Compound, Space group, Case, Method, Hole mass (harmonic mean over directions) [m_e], Energy relative to the unstrained cell [meV/atom], "Mean in-plane stress, positive in tension [GPa]"
wurtzite AlN, P63mc, +2% biaxial strain in the (0001) plane, PBE+D3(BJ), 0.648, 11.24, 8.472